Calculations on rhombohedral B2H6Ra (R3m) with r²SCAN+rVV10 yield a number of electrons in occupied 2p states per B atom of 2.9, a centroid of the occupied B 2p PDOS (E_VBM = 0) of -2.12 eV, a number of electrons in occupied 1s states per H atom of 1.0 and a centroid of the occupied H 1s PDOS (E_VBM = 0) of -3.60 eV.

With r²SCAN, we obtain for tetragonal Ga5W2 (P4/mbm) a plasma frequency ωp of 3.33 eV, a √⟨v_F²⟩ of 4.04 ×10⁵ m/s, a ρλ of 19.8 ×10⁻¹⁶ Ω m², a plasma frequency along the direction where it is lowest of 3.08 eV, a max. plasma freq. of 3.77 eV and a product of bulk resistivity and mean free path (ρ0λ) along the optimal axis of 17.6 ×10⁻¹⁶ Ω m².